Simulation summary

- PdRu<sub>3</sub>Sc<sub>4</sub> in P4/mmm, tetragonal, V<sub>Pd</sub><sup>×</sup>, 32-atom cell: r2SCAN electronic density of states near the Fermi level (within about 0.4 eV) 0.557 states/eV per atom
- CuPd<sub>3</sub>Pt<sub>2</sub> in P4/mmm, tetragonal, N<sub>i</sub><sup>×</sup>, 54-atom cell, from the pure elements: r2SCAN+rVV10 (remark: doubtful: it includes the strain energy of another functional's geometry) defect formation energy 1.50 eV
- ordered Ba<sub>2.5</sub>Ca<sub>0.5</sub>Mg<sub>2</sub> (101) surface in P4/mmm, tetragonal, 12.6 Å film: PBEsol work function Φ 2.71 eV
- Al<sub>2</sub>CuNi<sub>2</sub>Pt in P4mm, tetragonal: PBEsol (remark: without LO-TO splitting) highest Γ-point phonon frequency 346 cm⁻¹
- IrCs<sub>2</sub>Cl<sub>4</sub>Br<sub>2</sub> (100) surface in I4/mmm, tetragonal, 14.8 Å film: PBEsol calculated energy gap 0.00 eV
- Al<sub>4</sub>NiLaGe<sub>2</sub> in R-3m, rhombohedral, V<sub>La</sub><sup>×</sup>, 32-atom cell, from the pure elements: HSE06 (remark: doubtful: it includes the strain energy of another functional's geometry) defect formation energy 4.41 eV
- Zr3Se in I-4: PET-OMat-S (machine-learned potential) minimum optical phonon frequency ω<sub>min</sub> at the Γ point (imaginary modes negative) 57.19 cm⁻¹
- GaFe<sub>5</sub> in Cmmm, orthorhombic: r2SCAN electronic density of states near the Fermi level (within about 0.2 eV) 0.532 states/eV per atom, spin polarisation in the vicinity of the Fermi level -36.02 %, largest on-site spin moment 2.806 μ_B
- ordered WSe<sub>1.5</sub>Te<sub>0.5</sub> in Pmm2, orthorhombic, Sb<sub>Te</sub>, 1 in 4: MGGAC calculated widest gap in the density of states around E<sub>F</sub> 0.846 eV, calculated energy of the lowest unoccupied state relative to the highest occupied state 0.000 eV
- Au<sub>3</sub>Ca<sub>4</sub>Sb in I4/mmm, tetragonal, Ni<sub>Au</sub> (14-fold site), 1 in 12: PBEsol electronic density of states near the Fermi level (within about 0.4 eV) 0.504 states/eV per atom, spin polarisation in the vicinity of the Fermi level -3.68 %, largest on-site spin moment 0.236 μ_B
- DyOCl in P4/nmm: PET-OMat-S (machine-learned potential) volume per atom 17.1 A^3/atom
- WSeTe in Pmmn, orthorhombic, As<sub>Se</sub>, 1 in 8: r2SCAN+rVV10 a-axis lattice constant 3.427 angstrom, unit-cell parameter b 13.74 angstrom, c 5.928 angstrom, doped-site bond distance d<sub>avg</sub>, averaged over the 3 nearest neighbours 2.546 angstrom, ΔV<sub>atom</sub>/V<sub>atom</sub> -0.488 %
- CaSb<sub>2</sub>F<sub>12</sub> in C2, monoclinic: rVV10 (remark: doubtful) hole effective mass (harmonic mean over directions) 8.636 m0
- ordered Ta<sub>0.125</sub>Nb<sub>0.875</sub> in I4/mmm, tetragonal, Ta<sub>Nb</sub><sup>×</sup> (site 1 of 3), 32-atom cell, Ta-rich: r2SCAN+SOC (remark: doubtful: it includes the strain energy of another functional's geometry) defect formation energy -0.01 eV
- Mg6SeS5 in Pm: HSE06 calculated energy gap 4.10 eV
- ZrNa<sub>2</sub>Ge<sub>2</sub>SO<sub>6</sub> in P1, triclinic, close pair: DSH calculated widest gap in the density of states around E<sub>F</sub> 6.127 eV, calculated energy of the lowest unoccupied state relative to the highest occupied state 6.127 eV